DFT results

| Formula | Space group | Case | Theory | Remark | Result |
|---|---|---|---|---|---|
| In5Ga2P7 | R3m | Ga-site Sn (site 1 of 2), 1 out of 6 | DFT-LDA | doubtful | total spin magnetic moment of the cell 0.370 μ_B; highest spin moment of any atom 0.079 μ_B |
| Ag8In3 | C2/m | (110) surface, 11.2 Å film | DFT-LDA | - | electron work function 4.47 eV |
| Sn3PtSSe7 | P1 | Cl substituting for Se (site 7 of 7), 1 in 14 | HSE06 hybrid DFT | - | calculated largest energy gap near the Fermi level 0.708 eV; calculated electronic gap between occupied and empty levels 0.000 eV |
| La2MnIr3P4 | P-4m2 | neutral Mn-on-P antisite (site 1 of 3), 30-atom cell, from the pure elements | DFT (PBEsol) | doubtful: the cell isn't fully relaxed | formation energy E_f 1.95 eV |
| Zr3Pd4Sb4 | I-42m | - | HSE06 hybrid DFT | - | calculated bandgap energy 0.96 eV |
| BaCu6SeTe6 | P2 | I substituting for Te (site 2 of 4), 1 in 12 | r2SCAN meta-GGA | - | a 6.932 Å; b-axis length 6.999 Å; lattice parameter c 7.076 Å; average distance from the dopant site to its 3 nearest neighbors 2.979 Å; change in cell volume per atom 0.657 % |
| ordered Cd0.75Hg0.25S0.5Se0.5(11-20) slab | R3m | 10.5 Å thick film | DFT (PBEsol) | - | surface energy per unit area 0.33 J m⁻² |
| TiV3In2 | Amm2 | - | HSE06 hybrid DFT | - | E_f -0.01 eV atom⁻¹ |
| Sc4RhPt2Zn | R-3m | - | PET-MAD-S 1.6 (machine-learned potential) | - | B0 123 GPa |
| TaMoAs2(10-10) slab | P-3m1 | 8.6 Å thick film | MACE-MPA-0 (machine-learned potential) | - | surface energy per unit area 1.31 J m⁻² |
| TaCo3(0001) slab | P63/mmc | 10.3 Å thick film | DFT (PBEsol) | - | surface energy per unit area 2.92 J m⁻² |
| Zr4NbGa3(1 0 1) slab | I4/mcm | 7.0 Å thick film | r2SCAN meta-GGA | - | DOS within ~0.2 eV of EF 1.056 states/eV per atom |
| AlB2-type MgB2 | - | B-site C, 1 out of 48 | r2SCAN meta-GGA | - | a 3.062 Å; lattice parameter c 3.508 Å; average distance from the dopant site to its 3 nearest neighbors 1.690 Å; change in cell volume per atom -0.490 % |
| ordered Mg0.2Cd0.2Zn0.6Te | - | (010) slab, ca. 9 Å thick, in the ordered crystal's own setting, outermost Te sites occupied by S | HISS | - | E_vac − E_VBM 6.23 eV |
| Ga2Al4P5Se | Cm | closely spaced dopants | WC | doubtful: it includes the strain energy of another functional's geometry | defect–defect interaction energy (negative if attractive) 0.157 eV |
| Mg2SiO4 | Cmc21 | Si-site W, 1 out of 10 | DFT (PBEsol) | doubtful: two programs disagree under PBEsol | highest spin moment of any atom 0.902 μ_B |